an extra Na atom in amorphous La2Si2O7, charge +1, mean over cells' lowest sites by r2SCAN (remark: this method missed its lab check; a learned potential made the glass) → first-neighbour distance of the Na atom 2.27 angstrom
interstitial Na in amorphous Al2SiO5, charge +1, mean over cells' lowest sites by r2SCAN (remark: this method missed its lab check; a learned potential made the glass) → first-neighbour distance of the Na atom 2.27 angstrom
an extra Na atom in organosilicate glass (SiCOH) with one methyl group to three Si, charge +1, mean over cells' lowest sites by r2SCAN (remark: this method missed its lab check; the glass is a bond-switching model) → first-neighbour distance of the Na atom 2.33 angstrom
an extra Na atom in silicon-rich hydrogenated amorphous silicon nitride (SiN:H) with 13% H, charge 0, mean over cells' lowest sites by r2SCAN (remark: this method missed its lab check; the glass is a bond-switching model; charge or spin leaves the guest in some cells) → first-neighbour distance of the Na atom 2.32 angstrom